| Formula | Case | Method | Remark | Excess energy over the most stable geometry identified for the same slab [meV per cation] |
|---|---|---|---|---|
| unsupported (111) nanosheet comprising 2 cationic layers of orthorhombic Pca21-Hf0.5Zr0.5O2 | polar axis c, Hf and Zr in alternate planes, 1×2 cell, with 1 × (O²⁻ added on the positive face and O²⁻ taken off on the negative face) per 91 Å² cell | r2SCAN+rVV10 | not checked against measurements; it may have no barrier to the lower form; only metastable | 265 |